Computed values

HSE06 predicts that an interstitial H atom near the interface of HfO2 with GaN(0001) (1.1 Å into the amorphous HfO2 from interface 1, the Ga face, (0001), of GaN against HfO2, bonded to 1 O at charge +1, bonded to 1 Ga + 1 Hf at charge -1) (remark: one site in one model; one charge is only metastable; the glass itself may hold the carrier; its depth differs with its charge; this method missed its lab check) has an E(+1/-1) − EV, with EV of GaN of 3.51 eV, an E_CBM(GaN) − ε(+1/-1) of -0.30 eV, a (+1/-1) charge transition level above the a-HfO2 VBM of 4.50 eV and a (+1/-1) charge transition level below the CBM of amorphous HfO2 of 1.05 eV.
r2SCAN predicts that a Ga vacancy near the interface of Al2SiO5 on GaN(0001) (3.5 Å into the GaN from interface 1, the Ga face, (0001), of GaN against Al2SiO5) (remark: one site in one model; a metastable level in HSE06; the defect moves or rebonds away from this site; includes a wider rearrangement of the stack; the same calculation in HSE06 missed its lab check) has an E(+2/+1) − EV, with EV of GaN of 1.71 eV.